Simulation summary

PBEsol+D3(BJ) predicts that the (100) surface of Mg2Cd3STe4 [Imm2] (9.0 Å film) has an electron affinity of 3.54 eV.

PBEsol gives the (100) face of In₃B₂PAs₄ [Imm2, no. 44] (3.8-Å-thick slab) an electron affinity of 4.13 eV.

HSE06 gives the (11-20) surface of GaAl2B2As5 [R3m] (7.5 Å film) an electron affinity of 4.06 eV.

HISS gives an atomically thin sheet of Re₂SSe₃ [P-1, no. 2] (thickness of 2 layers) an electron affinity of 4.00 eV.

r2SCAN gives the (110) face of double perovskite NaBa₂O₆I (5.9-Å-thick slab) an electron affinity of 2.69 eV.

r2SCAN gives the (10-10) surface of KLi2AsBr6 [R-3] (7.7 Å film) an electron affinity of 5.04 eV.

WC predicts that an atomically thin sheet of Sn₂GeS₂Se₄ has an electron affinity of 5.38 eV.

HSE12 predicts that the (10-10) face of potassium chromium disulfide (KCrS₂) [P-3m1, no. 164] (6.2-Å-thick slab) has an electron affinity of 3.48 eV.

PBEsol gives the (100) face of SrBe₂P₂ [I4/mmm, no. 139] (9.1-Å-thick slab) an electron affinity of 3.97 eV.

PBEsol predicts that the (010) face of K₂BC₃N₃ [Fdd2, no. 43] (13.3-Å-thick slab) has an electron affinity of 1.57 eV.

r2SCAN+rVV10 predicts that an atomically thin sheet of Sn₄SSe₇ (remark: doubtful) has an electron affinity of 5.22 eV.

HSE06 predicts that the (010) face of CdHgZn₂Te₄ [Cm, no. 8] (11.1-Å-thick slab) has an electron affinity of 3.63 eV.